DFT results

## aqueous Si-O scission with H3PO4 as the etching species (Si(OH)3-OSi(OSiH3)3 cluster for SiO2), 3 further explicit waters, etchant at 1 mol/L, an alternative to the lowest path found, associative path
ωB97M-V/SMD//B3LYP-D4 results
remark: this method missed its lab check
Gibbs free energy of activation ΔG‡ at 25 °C for the greatest climb from the reactants or any previously reached minimum: 75.0 kJ/mol

## α-cristobalite SiO2(101) with 4.9 single silanols per nm², reaction O-AlEt2* + H → O-AlEt* + C2H6 (ligand's removal by a hydrogen atom; following O-H* + AlEt3 → O-AlEt2* + C2H6; the grafted Al is bonded to one O and one OH of the surface), 1.63 nm² cell
RPBE//r2SCAN+rVV10 results
remark: not checked against measurements
energy of adsorption of the unreacted species (exothermic taken as negative): 0.06 eV
energy of the separated products relative to the separated reactants: -1.48 eV
reaction energy from isolated reactants to adsorbed products (before desorption): -1.31 eV
volatile by-product desorption energy: -0.17 eV

## bare Pt(111), ordered monolayer of the phosphonic acid C12H11O3P (R-PO(OH)2 → RPO3H* + ½ H2, R = biphenyl-4-yl), 3.75 molecules per nm², 1 per cell
rev-vdW-DF2 results
remark: this kind of calculation missed its lab check; such tilts were far too large
chain tilt angle from the surface normal: 32 °

## silicon vacancy near the interface of HfO2/SiO2 on Si0.75Ge0.25(001) coherently strained to Si, 3.1 Å into the Si0.75Ge0.25 from interface 1, the upper (001) face of Si0.75Ge0.25 against SiO2
r2SCAN meta-GGA results
remark: one site in one model; one charge is only metastable; the same calculation in HSE06 missed its lab check
Et − Ev (+1/0), Si0.75Ge0.25: -0.21 eV

## NiAl (nickel monoaluminide) (Pm-3m), vacancy-assisted Ca migration, starting from Ca on Ni's site and a vacancy of Ni, whose lowest pair has Ca moved to Al's site
optB86b-vdW on r2SCAN geometries results
remark: the same calculation in r2SCAN missed its lab check; may not be converged with the cell's size; an upper bound
diffusion activation energy at constant vacancy concentration: 2.36 eV

## ordered Hf0.5Zr0.5O2 (Pc), Y_Hf-N_O, an ordered alloy, in its lowest form at each charge
r2SCAN meta-GGA results
remark: not checked against measurements
ΔV_rel (q = +2, EF = EV): 12.2 Å³
ΔV_rel (q = +2, EF = EC): 16.4 Å³
linear strain dependence of the formation energy under in-plane biaxial tension on (001), defect charge +2, Fermi level pinned at the valence band edge: -261 meV/%
strain sensitivity of the charged-state formation energy at the VBM, q = +2, uniaxial tensile stress along [100], signed per unit tensile strain: -57 meV/%

## shorted parallel-plate capacitor made of (0001)-oriented WZ Al0.86B0.14N and (111)-oriented, silicon-terminated CoSi2 electrodes, 8 cation planes thick, ordered alloy with zigzag chains of the rarer cation, fluorite-type CoSi2 strained to fit the film, abrupt single-domain model
r2SCAN+rVV10 results
remark: not checked against measurements; the electrode is strained by up to 7.1%; an electrode reconstructed
out-of-plane zero-field polarization of the structure at the film center, relative to the layered hexagonal phase: 139.3 μC/cm2
dielectric displacement at the film centre: 140.0 μC/cm2
mid-film ε⊥ (vs. bulk clamped to the film's in-plane lattice): 0.1 %

## amorphous In-Ga-Zn oxide (In:Ga:Zn = 2:3:1), In atom (neighbours O at 2.08, 2.12, 2.15 and 2.30 Å; H at 1.82 Å; nearest metal Ga at 3.18 Å; 1.82 Å from the defect) at an O vacancy holding two H (charge 0; as two H on metals; the missing O was bonded to 2 In and 2 Ga; nearest metals Ga at 2.2 Å, In at 2.3 Å, In at 2.4 Å, Ga at 2.5 Å and In at 3.4 Å)
LAK on r2SCAN geometries results
remark: such values missed their lab check, which had only other elements; a learned potential made the glass
QCC C_Q for In-115: 134 MHz
quadrupole asymmetry parameter η: 0.43